Simulation summary

formula  symmetry  system  theory  remark  result
LiPrO2  P21/c  (001) surface, 5.5 Å film  PBEsol  -  largest local magnetic moment (spin contribution) 1.768 Bohr magnetons
orthorhombic Sr2LaNbN4  Pmn21  neutral vacancy on the niobium sublattice, 32 atoms per supercell  PBEsol  doubtful: differences from other cells or methods may come from unequal k-meshes, smearings or other settings  largest local magnetic moment (spin contribution) 1.167 Bohr magnetons
BaCaCoN2  C2/m  -  HSE06  -  largest local magnetic moment (spin contribution) 1.033 Bohr magnetons
tetragonal Fr2VOF5  I4mm  nitrogen-for-oxygen substitution, 1 out of 4  GAM  doubtful: the run may have ended in a false, metastable or unconverged electronic or spin state  largest local magnetic moment (spin contribution) 0.734 Bohr magnetons
rhombohedral KVS2O8  R-3  -  AK13  -  largest local magnetic moment (spin contribution) 1.960 Bohr magnetons
monoclinic CuSO4  P21/m  ultrathin sheet, layer count 3  r²SCAN+D4  not the ground state  largest local magnetic moment (spin contribution) 0.671 Bohr magnetons
trigonal ordered Rb0.5K2.5P  P3m1  germanium-for-phosphorus substitution (next to 8 K and 3 Rb), 1 out of 6  r2SCAN  doubtful  largest local magnetic moment (spin contribution) 0.582 Bohr magnetons
(110) double perovskite Ba2HoNbO6 surface  -  film 8.9 angstroms in thickness  HSE06  -  largest local magnetic moment (spin contribution) 3.937 Bohr magnetons
HoAsO4  I41/amd  -  HSEsol  -  largest local magnetic moment (spin contribution) 3.953 Bohr magnetons
PuTe  Fm-3m  -  HISS  -  largest local magnetic moment (spin contribution) 5.316 Bohr magnetons
monoclinic Fe2P2O7  C2/m  -  PBEsol  -  largest local magnetic moment (spin contribution) 3.370 Bohr magnetons
(11-20) rhombohedral Eu2PI surface  R-3m  film 4.3 angstroms in thickness  r2SCAN  -  largest local magnetic moment (spin contribution) 6.892 Bohr magnetons
RbC2N2I3  Pmmn  neutral N vacancy, 32-atom cell  PBEsol+SOC  doubtful: differences from other cells or methods may come from unequal k-meshes, smearings or other settings  largest local magnetic moment (spin contribution) 0.401 Bohr magnetons
(010) honeycomb layered Na3SbCo2O6 surface  -  film 13.6 angstroms in thickness  BLYP  -  largest local magnetic moment (spin contribution) 2.578 Bohr magnetons
BiSeBr  -  neutral bismuth-on-bromine antisite defect in a sheet, 36 atoms per supercell  r2SCAN  doubtful: differences from other cells or methods may come from unequal k-meshes, smearings or other settings  largest local magnetic moment (spin contribution) 0.991 Bohr magnetons
(010) orthorhombic K2VCl3F surface  Immm  film 9.8 angstroms in thickness  r2SCAN  not the ground state  largest local magnetic moment (spin contribution) 2.393 Bohr magnetons
(11-20) rhombohedral MgLa2VO6 surface  R-3  film 11.1 angstroms in thickness  r2SCAN  doubtful: the result may have an error that comes from the set-up or the analysis  largest local magnetic moment (spin contribution) 0.814 Bohr magnetons
trigonal Co7Ge3Si  P3m1  -  r2SCAN  -  largest local magnetic moment (spin contribution) 1.832 Bohr magnetons
UCoAs2  P4/nmm  -  HSE12s  -  largest local magnetic moment (spin contribution) 1.750 Bohr magnetons
(11-20) rhombohedral NaCeSe2 surface  R-3m  film 12.7 angstroms in thickness  PBEsol+SOC  doubtful: differences from other cells or methods may come from unequal k-meshes, smearings or other settings  largest local magnetic moment (spin contribution) 0.956 Bohr magnetons; maximum absolute local orbital moment 0.748 Bohr magnetons
Mg6MnO8  Fm-3m  -  r²SCAN+rVV10  -  largest local magnetic moment (spin contribution) 2.844 Bohr magnetons
ZrVO4  P2/c  -  r2SCAN  -  largest local magnetic moment (spin contribution) 0.828 Bohr magnetons
cubic NaBa2RuO6  Fm-3m  -  HSE06  -  largest local magnetic moment (spin contribution) 0.692 Bohr magnetons
monoclinic ZrV2SnSe8  C2  ultrathin sheet, layer count 2  r2SCAN  -  largest local magnetic moment (spin contribution) 1.359 Bohr magnetons
cubic AlNbO4  F-43m  phosphorus-for-oxygen substitution, 1 out of 16  DSH  doubtful: differences from other cells or methods may come from unequal k-meshes, smearings or other settings  largest local magnetic moment (spin contribution) 0.366 Bohr magnetons
(010) orthorhombic CrAl surface  Pnma  film 8.3 angstroms in thickness  PBEsol  doubtful  largest local magnetic moment (spin contribution) 2.057 Bohr magnetons
(100) monoclinic MgMnBi2S4Br2 surface  C2/m  film 12.5 angstroms in thickness  PBEsol  not the ground state  largest local magnetic moment (spin contribution) 4.161 Bohr magnetons
tetragonal MnCo3Ga4  P4/mmm  iron-for-cobalt substitution (8-fold site), 1 out of 12  r²SCAN+rVV10  doubtful  largest local magnetic moment (spin contribution) 3.312 Bohr magnetons
NaCuF3  Pnma  -  r2SCAN  -  largest local magnetic moment (spin contribution) 0.786 Bohr magnetons
(100) monoclinic RbCrI3 surface  C2/m  film 20.4 angstroms in thickness  HSE06  -  largest local magnetic moment (spin contribution) 3.857 Bohr magnetons
(11-20) trigonal SrRh2O6 surface  P-31m  film 10.4 angstroms in thickness  r2SCAN  -  largest local magnetic moment (spin contribution) 0.703 Bohr magnetons
(010) monoclinic BaCoTaO5 surface  C2/c  film 9.5 angstroms in thickness  vdW-DF-C09  -  largest local magnetic moment (spin contribution) 2.970 Bohr magnetons